TiMoSi [No. 46], Ta_Mo center, 12.5% Ta / r2SCAN meta-GGA / unit-cell edge length a: 4.957 Å / unit-cell edge length b: 6.033 Å / unit-cell parameter c: 5.977 Å / mean dopant–neighbour distance over the 15 closest atoms: 2.949 Å / volumetric strain based on volume per atom: 0.731 %